Simulation summary

Compound; System; Functional; Remark; Shortest bond length Ti-O [Å]; Longest bond length Ti-O [Å]; Bond length Ti-N (to the adsorbate) [Å]
clean anatase TiO2(101); "surface Ti atom (bonded to 3 O, and to N of the adsorbate; 0.9 Å above the adsorbate-free surface's top heavy atom) beside the adsorbed product of the step Hf(NMe2)3* → Hf(NMe2)2* + NMe2* (earlier: Hf(NMe2)4 dissociates at its bond to NMe2), coverage 0.86 per nm²"; r2SCAN+rVV10; the product may have lower forms; 1.73; 1.93; 1.89